DFT-r2SCAN predicts that an O atom (bonded to 2 In and 1 Zn; 3.98 Å from the defect) at an O vacancy holding one H (charge -1; as H on metal; the missing O was bonded to 3 In and 1 Zn; nearest metals In at 2.1 Å, Zn at 2.3 Å, In at 2.5 Å, In at 2.8 Å and Ga at 3.0 Å) in a-InGaZnO4 (remark: such values missed their lab check; a learned potential made the glass; it may ionize in a larger cell; metals trap two of the electrons, and in HSE06 such forms are almost never as stable as charge +1; includes a lasting rearrangement of the glass) has a ¹⁷O quadrupole coupling C_Q (eQV_zz/h) of 5.23 MHz and an asymmetry parameter of the nuclear quadrupole interaction of 0.32.